Calculated properties

When chalcopyrite ZnSnAs2 is calculated with DFT-r2SCAN, the density ρ is 5.48 g/cc, the energy relative to competing phases is -93 meV atom⁻¹ and the cohesive energy Ec is 2.88 eV/atom. Experiment gives it a density of 5.53 g/cm³ (298 K, pycnometry).
When cubic SrVO3 in Pm-3m is calculated with DFT-r2SCAN, the magnetization M is 0.20 μ_B/atom.
When tetragonal ordered BaHf0.25Ti0.75O3 in #107 is calculated with HSE06 (on a learned potential's structures, which DFT didn't relax again where its forces were small, with any size correction from that potential's own relaxations, and in HSE06's lattice), the Em (Cu_i, lowest-barrier path, HSE06) is 0.7 eV.
When tetragonal Y3Ir4Tl2 in #139 is calculated with DFT-r2SCAN, the magnetization M is 0.00 μ_B/atom.
When orthorhombic Sc3AlC3 in #62 is calculated with DFT-r2SCAN, the formation enthalpy is -0.60 eV/atom.
When the (331) surface of In2Ti2O7 in Fd-3m is calculated with DFT-r2SCAN, the surface energy is 0.96 J m⁻².
We ran DFT-r2SCAN on the (221) surface of orthorhombic Gd3TaO4N2 in #36 and found that its surface energy is 1.21 J m⁻².
We ran DFT-r2SCAN on rhombohedral Pd4SiSb7 in #146 and found that its magnetization M is 0.00 μ_B/atom.
When the (106) surface of tetragonal Hg3Zn3Se4S2 in #122 is calculated with DFT-r2SCAN, the surface energy is 0.31 J m⁻².
We ran DD-r2SCANH with spin-orbit coupling on triclinic Lu8Si4O19(O2) in #1 and found that its calculated bandgap is 7.61 eV.
We ran r2SCAN+U+rVV10 on rhombohedral PbTiO3 in #148 and found that its B0 is 47 GPa. Experiment gives PbTiO3 (tetragonal perovskite, P4mm) a bulk modulus of 85.7 GPa (X-ray diffraction).
We ran DFT-r2SCAN on the (10-12) surface of hexagonal ZrWGe4 in #181 and found that its surface energy is 1.19 J m⁻².
When cubic Zn3Si5C2N6 in #217 is calculated with DFT-r2SCAN, the clamped-ion permittivity ε∞ computed with the r2SCAN functional is 5.22.
We ran DFT-r2SCAN on tetragonal KSr2Nb3Ru8Sn5 in #123 and found that its B0 is 47 GPa.
When trigonal TiGeSiO6 in #150 is calculated with DFT-HSE06, the magnetization M is 0.00 μ_B/atom.
We ran DFT-r2SCAN on rhombohedral K2BiNbO6 in #148 and found that its volume is 16.1 A^3/atom.
When Li2SrBi3TcO13 in P-3 is calculated with vdW-DF-cx, the volume is 15.0 A^3/atom.
We ran DFT-r2SCAN on tetragonal KLaNi4Si4 in #123 and found that its B0 is 41 GPa.
When triclinic SnIr8Si13S11 in #1 is calculated with DFT-r2SCAN, the density ρ is 7.10 g/cc, the energy relative to competing phases is 110 meV atom⁻¹ and the cohesive energy Ec is 5.27 eV/atom.
We ran DFT-PBEsol on a dilute O solute in VMoC in Pna21 and found that its C-site substitutional solution enthalpy of O is -2.21 eV, its E_sol(O_C) at the solubility limit is 1.31 eV and its volume change per O atom substituting for C is -0.5 Å³.
When the (111) surface of cubic ordered Ge0.875Si0.125 in #215 is calculated with DFT-r2SCAN (remark: may be polar), the surface energy is 1.33 J m⁻².
We ran DFT-r2SCAN on TlBa2ReO6 in C2/m and found that its B0 is 77 GPa.
We ran DFT-r2SCAN on tetragonal ordered Ta1.5Nb1.5Sb in #99 and found that its formation enthalpy is -0.12 eV/atom.
When trigonal Co12Ni12IrAu8 in #147 is calculated with DFT-r2SCAN, the density ρ is 12.80 g/cc, the energy relative to competing phases is 100 meV atom⁻¹, the cohesive energy Ec is 4.37 eV/atom and the DOS at the Fermi level is 0.74 per eV per atom.
When hexagonal KNbO2 in #194 is calculated with DFT-r2SCAN, the density ρ is 5.34 g/cc, the energy relative to competing phases is 64 meV atom⁻¹ and the cohesive energy Ec is 5.52 eV/atom.
We ran G0W0@r2SCAN (with r2SCAN's spin-orbit coupling added) on trigonal Se4S in #154 and found that its calculated spin-orbit-corrected G0W0 minimum direct gap is 2.61 eV and its calculated G₀W₀+SOC gap difference Eg(direct) − Eg(fundamental) is 0.21 eV.
When orthorhombic KGd3O2NI3 in #69 is calculated with HSEsol, the magnetization M is 0.00 μ_B/atom.
We ran r2SCAN+rVV10 on the (100) surface of CaPbBi2Mn4Al2O16 in Pm and found that its surface energy is 0.35 J m⁻².
We ran DFT-HSE06 on RbBa3TaO6 in R-3c and found that its calculated bandgap is 5.07 eV.
We ran DFT-HSE06 on orthorhombic Cd3(BO3)2 in #58 and found that its calculated Eg^dir is 3.23 eV.
We ran DFT-r2SCAN on the (11-22) surface of hexagonal La5Sn3C in #193 and found that its surface energy is 0.76 J m⁻².
We ran DFT-r2SCAN on Li2Zn2S3 in P42/nmc and found that its B0 is 61 GPa.